amorphous InGaZnO4 of low density (5.24 g/cm³), O atom (bonded to 1 In and 2 Ga at 1.83 to 2.28 Å), defect-free, quenched sample 7; r2SCAN with semicore states (remark: such values missed their lab check; a learned potential made the glass); ¹⁷O quadrupolar coupling constant C_Q: -4.45 MHz
tetragonal (P42/nmc) HfO2 with Ca on 3.12% of the cation sites, compensating vacancies on 1.56% of the O sites and uncompensated vacancies on 1.56% of the O sites, stress-free, one quasi-random Hf31CaO62 cell; HSE06 on r2SCAN+rVV10 geometries (remark: the same calculation in r2SCAN+rVV10 missed its lab check; the tetragonal cell is distorted, and is tetragonal only on average); energy above the polar orthorhombic phase (Pca2_1): 46.0 meV per formula unit
amorphous In-Zn oxide (In:Zn = 1:2), O atom (bonded to 2 In and 2 Zn; 2.85 Å from the defect) (the higher in shift of 2 such) at an O vacancy holding two H (charge 0; as two H on metals; the missing O was bonded to 4 In; nearest metals In at 2.3 Å, In at 2.6 Å, In at 2.6 Å, In at 2.8 Å and Zn at 3.0 Å); r2SCAN (remark: not checked against measurements; a learned potential made the glass; with the core hole its sign may differ); ΔE_B(O 1s, initial state) with respect to the pristine-film O average: 0.28 eV; change in the atom's initial-state O 1s binding energy on introducing the defect: -0.08 eV
α-quartz silica, Al_Si–V_O center, charge 0, spin 1/2, about C1 symmetry, nucleus: O with 2 Si at 1.60 to 1.62 Å, 1.6 Å from the atom with the most spin, the higher in isotropic coupling's size of 2 such; HSE06 (remark: this charge is never the stable one); integrated p spin density inside the atomic PAW sphere: 0.038 electrons
4H-silicon carbide (space group P63mc), F_i center, 4H, q = -1, n_def = 1×10²⁰ cm⁻³, without phonon-carrier scattering, isotropic average; PBEsol (partly with r2SCAN force constants) + T-matrix and Boltzmann transport (remark: the same calculation in r2SCAN missed its lab check on dopants that give free carriers; the defect's scattering is probably a little low; from a small supercell, whose images affect the defect strongly); reduction in lattice thermal conductivity at room temperature: 32 %; excess thermal resistivity at room temperature: 1.1 m K/kW
clean (0001)-oriented α-Al2O3 surface, surface Al atom (bonded to 5 O; 1.5 Å below the adsorbate-free surface's top heavy atom) beside intact adsorbed SiHCl3, surface concentration Γ = 0.73 nm⁻²; r2SCAN ΔSCF on r2SCAN+rVV10 geometries (remark: its lab check passed, but had no case like this; at best metastable, as a reacted form is lower; a bond of the surface opens); ΔBE(Al 2p3/2) vs. the substrate peak: 0.22 eV; Al 2p3/2 core-level shift excluding final-state screening, relative to the same line of the substrate: 0.09 eV; final-state contribution to the Al 2p3/2 core-level shift relative to the substrate peak: 0.13 eV
CrB-type ZrAl (space group Cmcm); LAK (remark: not checked against measurements); spin-summed Fermi surface area: 23.4 Å⁻²; ⟨v_F⟩: 5.56 ×10⁵ m/s; g(E_F), electronic density of states per atom at the Fermi level: 0.556 states/(eV atom)
a free-standing (100) film of 8 cation layers cut from tetragonal (P42/nmc) HfO2, indexed on a 3.6 × 3.6 × 5.2 Å cell, 1×2 cell, bare; r2SCAN+rVV10 (remark: not checked against measurements; it may have no barrier to the lower form; only metastable); mean bond distance from O to its 2 nearest-neighbor cations at the surface where the vacuum level is higher: 2.05 Å; mean Bader charge on O atoms coordinated to 2 cations on the higher-vacuum-level face: -1.27 e; mean bond distance from O to its 3 nearest-neighbor cations at the surface where the vacuum level is higher: 2.15 Å; mean Bader charge on O atoms coordinated to 3 cations on the higher-vacuum-level face: -1.31 e
InAs (F-43m) with Sn on 6.25% of the In sites (1.1×10²¹ cm⁻³), periodic array of neutral dopants, at the undoped r2SCAN+rVV10 lattice, no spin-orbit coupling; LAK on r2SCAN geometries (remark: the same calculation in HSE06 missed its lab check); calculated doping-induced band gap change between the host-like band edges: -0.103 eV
SiH2CH3* → CH3* + SiH2* step on the Si-terminated IrSi(011) surface, indexed with b < a < c; rev-vdW-DF2; stretched C-Si bond length in the TS geometry (bond breaking): 2.24 Å; magnitude of the TS imaginary frequency with the slab atoms held fixed: 215 cm^-1; net atomic Bader charges summed over the adsorbate in the transition state: 0.35 e; ΔE_ZPE‡ for the forward reaction: -0.05 eV
ruthenium aluminide (space group Pm-3m), compressed along the [100] axis, cell otherwise free to relax; r2SCAN (remark: past the first instability in r2SCAN); strain energy at 18% compressive strain: 577.8 meV/atom; strain energy at 19% compressive strain: 658.8 meV/atom
the gas-phase dissociative ionization e⁻ + AlBr3(py) → AlBr2(py)⁺ + Br + 2 e⁻, py: pyridine; PBE0-D3(BJ)//ωB97X-D3(BJ) (remark: not checked against measurements); 0 K thermochemical limit for the reaction: 10.02 eV
Pca2₁ ZrO2 with 6.25% Ge on the cation sites, biaxially strained (+2%) (001) film, single Zr30Ge2O64 SQS, coherent polarization reversal through the tetragonal structure; HSE06 on r2SCAN+rVV10 geometries (remark: not checked against measurements; the path passes a structure below both polar states); ferroelectric switching energy barrier: 5.2 meV per formula unit
gas-phase dissociative electron attachment e⁻ + AsH(NHMe)2 → As(NHMe)2⁻ + H; CCSD(T)//ωB97X-D3(BJ) (remark: not checked against measurements); 0 K thermochemical limit for the reaction: 2.10 eV
amorphous phase of In-Ga-Zn-O with 3:2:1 cation stoichiometry, O atom (bonded to 4 In; 3.21 Å from the defect) at interstitial H (charge -1; as H on metal; nearest metals In at 1.9 Å, In at 2.0 Å, Ga at 2.8 Å, Ga at 3.0 Å and In at 3.5 Å); r2SCAN (remark: not checked against measurements; a learned potential made the glass; the structure isn't a minimum in HSE06; usually not the lowest form at this charge; without the cell's charged background, about 0.2 eV higher per unit of positive charge; with the core hole its sign may differ); ΔE_B(O 1s, initial state) with respect to the pristine-film O average: -0.14 eV; change in the atom's initial-state O 1s binding energy on introducing the defect: -0.02 eV
the aqueous cleavage of the Zr-O bond of ZrF3-OZr(OH)3 (a cluster model of ZrO2) by H2O2 (keeping its O-O bond), 3 further explicit waters, etchant at 1 mol/L, a path on which the metal first binds the new group; r2SCAN-D4/SMD//B3LYP-D4 (remark: this method missed its lab check; includes the metal's uptake of water; the metal may hold too few waters; forms with a further bridge, which can be much lower, were left out); Gibbs energy ΔG of the 2-fold H-transfer transition state TS4 referenced to the separate reactants at 25 °C: -75.7 kJ/mol; Gibbs energy of the fourth intermediate relative to the separated reactants (with the bond whole and a new group other than water on the metal, 25 °C): -75.5 kJ/mol; free-energy difference at 25 °C (fifth transition state, with Zr–O cleavage, minus separated reactants): -66.7 kJ/mol; ΔG of the product complex vs. separated reactants (25 °C): -101.5 kJ/mol
H_i in a-In-Ga-Zn-O (In:Ga:Zn = 2:3:1), q = -1, H attached to an O that binds In at 2.07 Å and 2.19 Å, with the second-nearest O 1.55 Å from H; r2SCAN (remark: a learned potential made the glass; this method's wavenumbers just missed their lab check); ν_O-H (harmonic): 2905 cm^-1; d(O–H): 1.005 Å; net atomic charge of H from Bader analysis: 0.63 e
the aqueous oxidation of the Si-H bond of Si(GeH3)2(OH)-H (a cluster model of SiGe) by H2O2, 3 further explicit waters, etchant at 1 mol/L, an alternative to the lowest path found, multistep oxidation; ωB97M-V/SMD//B3LYP-D4 (remark: this method missed its lab check; probably too high, as this functional overestimates saddles with a long O-O bond); activation free energy at 25 °C (largest rise from the reactants or any earlier minimum): 133.0 kJ/mol
4L WSe2 (AbA-CaC-BcB-CbC), atomic planes listed from the bottom, A/B/C for anions and a/b/c for cations; LDA (remark: not checked against measurements); mean electrostatic potential at the atomic positions in layer 2 referenced to that in layer 1 (bottom layer counted first): 77.6 mV; mean electrostatic potential at the atomic positions in layer 3 referenced to that in layer 2 (bottom layer counted first): 64.4 mV; mean electrostatic potential at the atomic positions in layer 4 referenced to that in layer 3 (bottom layer counted first): -12.2 mV
SiH(NMe2)3 adsorbed on AlN(0001), with NH2 on three in four of the top Al atoms and NH3 on the rest, associative (non-dissociative) adsorption at 1.00 nm⁻²; r2SCAN+rVV10 (remark: the slab has an unscreened polarization field); q_ads (Bader, net): 0.00 e; adsorption-induced change in vacuum level, ΔE_vac: -0.29 eV
hydroxylated monoclinic ZrO2(-111), with 4.5 bridging OH per nm², reaction O-H* + Hf(NO3)4 → O-Hf(NO3)3* + HNO3, 1.33 nm² cell; r2SCAN+rVV10; r(Hf–O) for the bond formed, product structure: 1.90 Å
uncovered MgO(100) substrate, recoil ejection of Mg from the surface, outward normal impulse on the magnesium atom, bound to the surface via 5 oxygen neighbors and recessed 0.04 Å from the highest atom, recoil energy 12.64 eV, one trajectory in a 1.41 nm² cell at 0 K; r2SCAN molecular dynamics; attractive force drawing Mg back to the surface after 62.32 fs: 1.36 eV/Å; attractive force drawing Mg back to the surface after 86.32 fs: 0.34 eV/Å
Ru(0001) (clean surface), reaction MoO2Cl2 → MoO2Cl* + Cl* at a full inhibitor layer of 3-hexyne (bound by hexyne → C6H9* + ½ H2; 3.2 per nm²), less one molecule per cell,, 1.57 nm² periodic slab, gas held at 10 Pa; transition-state theory on optB88-vdW//r2SCAN+rVV10 (remark: not checked against measurements; from a constrained structure, not a true saddle; the top may be a constrained point on the way into the layer; with estimated vibrations); activation energy of the reaction from the adsorbed state, from the local Arrhenius slope at 400 °C: 0.23 eV; log10[k(400 °C)/s⁻¹] for the adsorbed precursor state reacting: 10.9; log k_b (base 10, backward reaction, s⁻¹) at 400 °C: -0.3; log10 of the reaction probability at 400 °C: -2.1
second intermediate in the aqueous cleavage of the Ge-O bond of GeF3-OSiH3 (a cluster model of SiGe's oxide) by HF with H3O⁺, 3 further explicit waters, etchant at 1 mol/L, its parts already together, associative path; at this point: adduct; B3LYP-D4/C-PCM; germanium–oxygen separation along the bond to the leaving group: 1.847 Å
tantalum (space group Im-3m), freestanding [110]-oriented nanowire, 0.63 nm in diameter,, temperature 300 K, axial current flow, 8 atoms in the 1D unit cell; PBEsol + non-self-consistent spin-orbit coupling on rescaled r2SCAN geometries (remark: not checked against measurements; functionals differ widely on its moments; its moments gain little, and may vanish with more k-points); conductance in the ballistic limit: 4.13 G₀; ballistic conductance normalised to cross-sectional area: 1.05 ×10¹⁵ S/m²; ratio of ballistic conductance per cross-sectional area to that of the bulk: 0.582; σ/σ_bulk in the constant relaxation time approximation with τ = τ_bulk: 0.372
reaction cyclo[CH(SiH3)CHCHCHCH]* → cyclo[CH(SiH2)CHCHCHCH]* + H* on Si/Ti-terminated C54-TiSi2(131) (axes a < b < c); harmonic transition-state theory on rev-vdW-DF2 (remark: this method missed its lab check on barriers); log10 of the rate constant of the forward reaction in s⁻¹ at 200 °C: 13.0; log10 of the rate constant of the forward reaction in s⁻¹ at 300 °C: 13.0; log10 of the rate constant of the forward reaction in s⁻¹ at 400 °C: 13.1; log10 of the reaction probability per incident gas molecule at 300 °C: 0.0
lone palladium adatom on suspended monolayer 1H-MoS2 with one oxygen dopant replacing an S atom of the upper face; rev-vdW-DF2 on r2SCAN+rVV10 geometries (remark: the same calculation in r2SCAN+rVV10 missed its lab check; the top is a crossing of two electronic states); saddle-point energy for passing through, measured from the free-atom limit: 2.99 eV; transition-state energy for passing through the sheet, relative to an adatom on the pristine sheet: 5.34 eV
CF/Si(100)-(2×1)-H (one H bonded to each dimer atom), coverage 0.85 per nm², reacted: its C on 2 Si, inserted into a surface bond, and in the surface 1 Si-Si bond opened; rev-vdW-DF2//r2SCAN+rVV10 (remark: not checked against measurements); adsorption energy with surface reaction, referenced to the gas-phase molecule (exothermic negative): -3.40 eV
reaction NiI2(g) + e⁻ → NiI⁻(g) + I(g); PBE0-D3(BJ)//ωB97X-D3(BJ) (remark: not checked against measurements; a ground state's spin is unsure); 0 K thermochemical limit for the reaction: 1.11 eV
amorphous phase of In-Ga-Zn-O with 10:1:1 cation stoichiometry, O atom (of a hydroxyl; neighbours In at 2.13 Å (which has 6 O), In at 2.25 Å (6 O), In at 2.34 Å (6 O); H at 1.008 Å; 1.01 Å from the defect) at interstitial H (charge +1; as a hydroxyl; nearest metals Zn at 2.2 Å, In at 2.6 Å, In at 2.7 Å, In at 2.8 Å and In at 2.9 Å), 1 eV broadening, energies calibrated against the measured ZnO peak; r2SCAN with half a core hole (remark: such values missed their lab check; a learned potential made the glass); O K-edge absorption onset at a cross section of 0.25 Mb: 533.12 eV; center of gravity of the O K-edge absorption from 528 to 548 eV: 540.12 eV; O K-edge XAS peak position (1st of 2 peaks): 534.8 eV; O K-edge absorption peak energy (2nd of 2 peaks): 541.7 eV
germanium-I, C_Ge–H_i center, total magnetic moment 1 μB for q = 0 and 0 μB for q = -1, metastable configuration at q = 0; HISS (remark: it has rearranged away from the named sites); generalised configuration coordinate offset ΔQ between the 0 and -1 charge states: 3.85 amu^½ Å; largest atomic displacement between the 0 and -1 charge states: 0.36 Å
(110) MgF2 surface, reaction MgH* + F* + SiH4(g) → MgH2* + SiH3F(g) at a top Mg atom (originally bonded to 5 F), cell area 1.58 nm²; ωB97M-V//r2SCAN+rVV10 (remark: not checked against measurements; a state may be metastable); reaction energy of the ligand uptake step: 1.41 eV